[HSE06] Ba3Y2O6(101) in I4/mmm, no. 139, 12.8 Å thick: EA = 1.04 eV
[LDA] Y2Se3 (diyttrium triselenide) in Fddd, no. 70, (001)-oriented surface, 18.1 Å thick: EA = 4.03 eV
[PBEsol] CdGa4Sb4S(11-20) in R3m, no. 160, 6.4 Å thick: EA = 4.53 eV
[r²SCAN+rVV10] KFeCl4 (potassium tetrachloridoferrate(III)) in P21/c, no. 14, (001)-oriented surface, 9.7 Å thick: EA = 5.60 eV
[PBEsol] MgSO4 in I41/amd, (110) surface, 11.6 Å film: EA = 2.74 eV
[r2SCAN] CuInO3(11-20) in R3m, no. 160, 8.5 Å thick (remark: doubtful: the cells may differ in a second way, such as a distortion that only some of them made, so their differences needn't come from the stated change): EA = 5.66 eV
[r²SCAN+rVV10] double perovskite Ca2NiWO6(010), 8.3 Å thick: EA = 4.04 eV
[r2SCAN] BaCuBSe3 in C2/m, (001) surface, 21.2 Å film: EA = 3.36 eV
[EV93] ZrTiO4 (zirconium titanate) in P-421m, no. 113, (100)-oriented surface, 9.4 Å thick: EA = 3.83 eV
[PBEsol] MgZn4Se4Te(010) in Cm, no. 8, 4.1 Å thick: EA = 3.26 eV
[r²SCAN+D3(BJ)-ATM] MgCdS2(11-20) in R3m, no. 160, 4.1 Å thick: EA = 3.39 eV
[r²SCAN+D4] Sb4Se3Te3, neutral Te vacancy (site 1 of 3) in a sheet, 20-atom cell (remark: doubtful): EA = 4.56 eV
[r2SCAN] Rb2PuCl6 in P-3m1, (10-10) surface, 18.8 Å film: EA = 4.91 eV
[PBEsol] cubic potassium germanium fluoride(110), 8.7 Å thick: EA = 2.45 eV
[PBEsol+D3(BJ)] Al2Si2O7 in P21/c, (010) surface, 14.0 Å film: EA = 3.58 eV
[MS1] Ge8S3Se3Te2 in Cm, no. 8, nanosheet, 1 ML (remark: doubtful): EA = 3.51 eV
[PBEsol] RbSnCl2I(110) in P-1, no. 2, 4.6 Å thick: EA = 2.51 eV
[LDA] SnGeSe2 in P21/c, no. 14, nanosheet, 1 ML: EA = 3.68 eV
[HSE06] Mg2ZnO3, (001) film, about 13 Å thick ({100} on the underlying cubic axes), with Cd for the outermost Zn: EA = 2.04 eV
[LDA] SrO2 (strontium dioxide) in Cmcm, no. 63, (100)-oriented surface, 5.2 Å thick: EA = 0.63 eV
[SCAN] Cd2HgSSe2(100) in I-4m2, no. 119, 8.5 Å thick: EA = 4.55 eV
[HSE06] CuCoS2(11-20) in R-3m, no. 166, 11.6 Å thick: EA = 4.84 eV
[HSE06] MgHgZn2Te4(11-20) in P3m1, no. 156, 8.8 Å thick: EA = 3.43 eV
[HSE06+D3(BJ)] Zr2Sn3S5Se5 in Cm, no. 8, nanosheet, 2 monolayers: EA = 5.80 eV
[PBEsol] In2Al3P3As2(010) in Cm, no. 8, 8.1 Å thick: EA = 4.23 eV
[PBEsol] Ag2PdF4(010) in P21/c, no. 14, 8.7 Å thick: EA = 4.77 eV
[PBEsol] In3Ga2P5(010) in Imm2, no. 44, 10.1 Å thick: EA = 4.02 eV
[r2SCAN] K2PdF3Br(010) in Amm2, no. 38, 14.8 Å thick: EA = 3.84 eV
[PBEsol] Ag2ZnSiS4(010) in Pmn21, no. 31, 13.8 Å thick: EA = 3.71 eV
[r2SCAN] GaAlSe3, nanosheet: EA = 4.33 eV
[HISS] tetragonal silver tetraiodocadmate(101) in I-42m, no. 121, 22.7 Å thick: EA = 3.60 eV
[TASK] CdHgTe2(100) in Pnma, no. 62, 11.6 Å thick: EA = 3.78 eV